Simulation summary

According to rev-vdW-DF2, inward diffusion of F at the Si/Ti-terminated TiSi(210) surface (axes b < c < a, the most weakly bound atom of an adsorbed layer of 10.3 F atoms/nm² (10 per cell), with the others left on the surface, from its most stable site up to 2.15 Å deep to that 2.15 to 4.3 Å deep) (remark: not checked against measurements; metastable, as a structure with a displaced host atom lies over 1 eV lower; not the effective barrier, as the route passes a lower minimum that would trap the atom) has an energy of the saddle point relative to the starting site (without zero-point energy) of 0.97 eV.